| compound | symmetry | system | functional | result | observed |
|---|---|---|---|---|---|
| silica (SiO2) | I-42d | - | r2SCAN meta-GGA | density 2.24 g/cm³; energy above competing phases 6 meV/atom; cohesive energy 6.44 eV/atom | SiO2 (α-quartz, P3121): cohesive energy 6.41 eV per atom; SiO2 (γ-tridymite (orthorhombic)): density 2.26 g/cm³ (293 K) |
| Au5RhZr2 | P4mm | nonmagnetic calculation | r2SCAN meta-GGA | volume 18.1 Å³ per atom | - |
| Ti2AlO4 | Fd-3m | - | r2SCAN+U | formation energy -3.07 eV per atom | - |
| PrIrBr | P-3m1 | - | r2SCAN+rVV10 | formation energy -1.38 eV per atom | - |
| BiRhSm | Pnma | - | r2SCAN meta-GGA | bulk modulus 103 GPa | - |
| Al3Cu4 | R-3 | - | r2SCAN meta-GGA | volume 12.6 Å³ per atom | - |
| DyAl3 | Pm-3m | - | r2SCAN meta-GGA | formation energy -0.46 eV per atom | - |
| TlSe-type thallium indium disulfide | - | - | r2SCAN meta-GGA | density 6.09 g/cm³; energy above competing phases 18 meV/atom; cohesive energy 3.28 eV/atom | - |